- ordered NaSn0.5Ge0.5Cl3 (#146): r2SCAN with spin–orbit coupling valence spin splitting 0.00 meV, valence spin splitting coefficient α 0.09 eV Å, conduction spin splitting 33 meV, conduction spin splitting coefficient α 0.38 eV Å
- Na2Lu3(TeO3)4I3 (P2/c): r2SCAN with spin–orbit coupling valence spin splitting 0.00 meV, valence spin splitting coefficient α 0.00 eV Å, conduction spin splitting 0.00 meV, conduction spin splitting coefficient α 0.00 eV Å
- CuBF4 (P21/c): r2SCAN with spin–orbit coupling valence spin splitting 0.00 meV, valence spin splitting coefficient α 0.00 eV Å, conduction spin splitting 0.00 meV, conduction spin splitting coefficient α 0.00 eV Å
- La2AgScTe5 (Cmc21): r2SCAN with spin–orbit coupling valence spin splitting 21 meV, valence spin splitting coefficient α 0.53 eV Å, conduction spin splitting 7 meV, conduction spin splitting coefficient α 0.13 eV Å